DFT results

At the DFT-r2SCAN level, NbScMn<sub>2</sub>O<sub>6</sub> (R3) shows a formation energy of -2.77 eV/atom.
At the DFT-HSE06 level, MoNaClF<sub>3</sub> (Cc) shows a theoretical least direct gap of 3.86 eV.
According to r²SCAN+rVV10, ReGaCl<sub>8</sub> (Cmcm) has a volume of 25.9 Å³/atom.
At the DFT-r2SCAN level, NiFeF6 (P21/c) shows a formation energy of -2.26 eV/atom.
According to AFQMC on cohesion (with the RPA's size correction), CsGaH4 (F-43m) has a cohesive energy by AFQMC of 2.46 eV per atom and a share of the cohesive energy that comes from correlation of 28 %.
At the DFT-r2SCAN level, GdRu2P2 (I4/mmm) shows a shear modulus of 105 GPa and a Young's modulus of 258 GPa.
At the DFT-r2SCAN level, PtNiSi (Pnma) shows a formation energy of -0.62 eV/atom.
According to DFT-r2SCAN, SnIn<sub>2</sub>Sc (P4/mmm) (without spin polarization) has a theoretical band gap of 0.00 eV.
At the DFT-PBE level, Sn<sub>3</sub>Pt<sub>6</sub>Mg<sub>5</sub>Sc (P3m1) shows a volume of 19.6 Å³/atom.
According to DFT-r2SCAN, Rh<sub>12</sub>Fe<sub>3</sub>Ce (R-3m) has a net magnetic moment of 0.00 μB/atom.
At the r²SCAN+U+rVV10 level, Mg<sub>2</sub>CsCl<sub>5</sub> (P-62m) shows a net magnetic moment of 0.00 μB/atom.
According to DFT-r2SCAN, NbZrSi (P4/nmm) has a net magnetic moment of 0.00 μB/atom.